Simulation summary

double perovskite NaLa<sub>2</sub>IrO<sub>6</sub>; DFT-r2SCAN (remark: the magnetic order is undecided); maximum local magnetic moment: 0.85 Bohr magnetons; volume magnetization μ<sub>0M</sub>: 0.17 T; energy by which FM order is favored over the best competing order: 1 meV per magnetic atom
La2YAs2 (R-3m); DFT-r2SCAN; maximum local magnetic moment: 0.30 Bohr magnetons; volume magnetization μ<sub>0M</sub>: 0.00 T; magnitude of the spin polarization at the Fermi level: 0.00 %; energy by which FM order is favored over the best competing order: -11 meV per magnetic atom